crystal & case & functional & remark & result \\
\hline
Ru(0001), with a quarter layer of O in hcp hollows (2×2) & surface Ru atom (bonded to 9 Ru, and to F of the adsorbate; 1.2 Å below the adsorbate-free surface's top heavy atom) beside intact adsorbed ClF3, coverage 0.99 per nm² & PBEsol ΔSCF on r²SCAN+rVV10 geometries & its lab check passed, but had no case like this; partly dissociated, with a bond stretched by over 18%; at best metastable, as a reacted form is lower & Ru 3d5/2 core-level binding energy (CLBE, Fermi-level reference, aligned to one measured peak) 279.87 eV; Ru 3d5/2 binding energy shift relative to the substrate peak -0.12 eV \\
bare, unpassivated (110) RuAl & surface Ru atom (bonded to 6 Al and 4 Ru, and to 2 C and Co of the adsorbate; 0.2 Å above the adsorbate-free surface's top heavy atom) beside intact adsorbed dicobalt hexacarbonyl tert-butylacetylene, coverage 1.00 per nm² & RPBE ΔSCF on r²SCAN+rVV10 geometries & its lab check passed, but had no case like this; its calibration, in a metal, may not carry over; at best metastable, as a reacted form is lower & Ru 3d5/2 core-level binding energy (CLBE, Fermi-level reference, aligned to one measured peak) 279.34 eV \\